| compound | theory | remark | distance to the nearest Co atom (at the easiest hop's saddle) [Å] | height above the clean surface's outermost atom (at the easiest hop's saddle) [Å] | Bader charge (at the easiest hop's saddle) [e] | magnitude of its Hirshfeld spin moment (at the easiest hop's saddle) [μB] |
|---|---|---|---|---|---|---|
| one Mo atom adsorbed on the Co(0001) slab with an applied equibiaxial tensile strain of 3% | RPBE | functionals disagree on its spin | 2.21 | 1.60 | 0.35 | 1.23 |